Computed values

intermediate in the aqueous cleavage of the Ga-N bond of [Ga(OH)3-NH2]⁻ (a cluster model of GaN in an alkali) by HF with H3O⁺, 3 further explicit waters, etchant at 1 mol/L, its parts already together, a path on which the metal first binds the new group; at this point: with the bond whole and a new group other than water on the metal; B3LYP-D4/C-PCM; Ga–N_LG distance (LG: leaving group) 1.978 Å; Ga–F distance to the incoming group 1.826 Å; bond angle between the newly attached and departing groups 105 deg
gaseous Ga(NMe2)3, name: tris(dimethylamido)gallium; ωB97X-D3(BJ); Ga–N distance (center to ligand) 1.824 Å; N-Ga-N bond angle 120 deg
second transition state in the aqueous cleavage of the Ga-N bond of Ga(OH)2(H2O)-NHGa(OH)2(H2O) (a cluster model of GaN) by oxalic acid, 3 further explicit waters, etchant at 1 mol/L, a path on which the metal first binds the new group; at this point: Ga-O forms; B3LYP-D4/C-PCM; Ga–N_LG distance (LG: leaving group) 1.949 Å; magnitude of the imaginary wavenumber 51 1/cm; d(Ga–O) of the forming bond 3.079 Å; bond angle between the attacking and departing groups 65 deg
third transition state in the aqueous cleavage of the Ga-N bond of Ga(OH)2(H2O)-NHGa(OH)2(H2O) (a cluster model of GaN) by HF2⁻ with NH4⁺, 3 further explicit waters, etchant at 1 mol/L, its parts already together, a path on which the metal first binds the new group; at this point: Ga-N breaks; B3LYP-D4/C-PCM; Ga–N_LG distance (LG: leaving group) 3.060 Å; magnitude of the imaginary wavenumber 120 1/cm